Crystal  Symmetry  Case  Method  Remark  Result
C2H5 on CO/Rh(111) at a precoverage of 9.9 CO/nm²  -  periodic surface cell of 1.01 square nanometres  rev-vdW-DF2  -  net QTAIM charge on the adsorbate 0.08 e; ΔΦ_ads -0.50 eV; maximum harmonic vibrational wavenumber of the adsorbate 3080 1/cm
clean m-ZrO2(-111)  -  O atom (in C12H10Co2O6; bonded to C, and to Zr of the surface; O-C 1.15 Å, O-surface Zr 2.55 Å) of reacted dicobalt hexacarbonyl tert-butylacetylene (rearranged), coverage = 0.75/nm2  PBEsol ΔSCF on r2SCAN+rVV10 geometries  not checked against measurements; other products may be lower; less sure, as electrons probably drifted into a level that the hole pulls down  core-level O 1s binding-energy shift (relative to O bonded to C in gaseous CCTBA) -0.21 eV
Si2H6 adsorbed on Si-terminated CoSi2(111) precovered with 2.7 Me-amd per nm²  -  1.49 nm² cell, Me-amd: N,N'-dimethylacetamidinate  r2SCAN+rVV10//rev-vdW-DF2  the same calculation in rev-vdW-DF2 missed its lab check on clean surfaces; the layer has a lower arrangement that the search missed; the clean surface's cell may differ in width  adsorption energy penalty vs. the clean surface (positive = weaker binding) -0.11 eV
V_O filled by two H in amorphous In-Ga-Zn-O, In:Ga:Zn = 3:1:2  -  mean across sites  HSE06 (relaxed in HSE06) + transition-state theory with r2SCAN prefactors  a learned potential made the glass; not checked against measurements; in r2SCAN it would probably ionise first at some sites; a larger cell would probably lower r2SCAN's barrier at some sites  log10 of the lowest-barrier hop rate per second, two H on metals → one H on metal + hydroxyl, charge 0, 100 °C -2.0; log10 of the lowest-barrier hop rate per second, two H on metals → one H on metal + hydroxyl, charge 0, 250 °C 2.2
H2O2 adsorbed on O-precovered Ir(111) with 9.7 O atoms per nm²  -  periodic surface cell of 1.03 square nanometres  RPBE//rev-vdW-DF2  the same calculation in rev-vdW-DF2 missed its lab check on clean surfaces; the layer rearranges into a higher form than its reference, and a lower one may exist; the search may have missed a lower arrangement of the layer  adsorption energy, with more negative values meaning stronger binding 0.32 eV; adsorption energy penalty vs. the clean surface (positive = weaker binding) 0.39 eV
O diffusion along the coherent interface of W(001) with TiN(001)  -  commensurate 1:1 interface supercell, rotated 0°, TiN strained 5.9%/5.9%  r2SCAN  this method missed its lab check; an idealized interface  segregation energy relative to the most stable site in bulk W (negative = favourable) -1.61 eV
ordered In0.125Al0.875N  No. 8  Na_Al, atomically ordered alloy, substitution at the 2a Wyckoff site, 4 neighbouring N atoms, average site–N distance 1.91 Å  HSE06  -  Na–N nearest-neighbour bond length for charge 0 2.21 Å; displacement of Na from the lattice site in charge state 0 0.03 Å
initially bare TiN(100), then modified (added H: 5.6 per nm²)  -  recoil ejection of TiH from the surface, kick along the outward normal to the group TiH as a whole, which has 4 Ti-N and 1 Ti-H bonds to the surface and whose Ti lies 2.19 Å below the highest atom, 0.71 nm² cell at 0 K, one trajectory after a recoil of 8.847 eV  r2SCAN molecular dynamics  -  TiH center-of-mass kinetic energy along the surface normal at 8.8 fs 8.00 eV; TiH center-of-mass kinetic energy along the surface normal at 18.97 fs 6.27 eV; TiH center-of-mass kinetic energy along the surface normal at 29.24 fs 4.59 eV; TiH center-of-mass kinetic energy along the surface normal at 42.74 fs 2.90 eV; TiH center-of-mass kinetic energy along the surface normal at 59.24 fs 1.84 eV; TiH center-of-mass kinetic energy along the surface normal at 78.74 fs 1.30 eV
P(CH3)3 adsorbed on Al/Cu-terminated η2-CuAl(001) (axes b < c < a)  -  -  RPBE//rev-vdW-DF2  the same calculation in rev-vdW-DF2 missed its lab check  adsorption energy, with more negative values meaning stronger binding -0.62 eV; formation energy taking CH4(g), PH3(g) and H2(g) as reference states 1.11 eV
La-doped antipolar orthorhombic Pbca Hf0.5Zr0.5O2 with 12.5% La on the cation sites and 3.12% charge-compensating O vacancies on the O sites  -  coherent with the (001) plane of the polar phase at +2% biaxial strain, in its own most stable orientation, one SQS supercell (Hf14Zr14La4O62)  HSE06 on r2SCAN+rVV10 geometries  not checked against measurements; the polar phase is strongly distorted  energy difference from the polar Pca2_1 film, E − E_film(Pca2_1) 0.9 meV per formula unit
GaN(0001) with 75% of a monolayer of Cl, counted per top Ga atom  -  recoil ejection of Ga from the surface, Ga launched straight out along the surface normal, 3×Ga-N + 2×Ga-Cl bonds, 2.12 Å under the highest atom, A = 1.05 nm², T = 0 K  RPBE on r2SCAN geometries  not checked against measurements  frozen-geometry removal energy E_rem of neutral Ga 8.75 eV
clean Ru(0001) surface  -  band of the Ru-F stretch of F bonded to Ru and W (mixed with the skeletal bend at W bonded to five F and three Ru; one mode per cell) at the reacting site after the step WF6 → WF5* + F*, slab model with a cell area of 1.0 nm²  PBEsol  not checked against measurements; the product may have lower forms  IR intensity per cell with the field normal to the surface 3.4 km/mol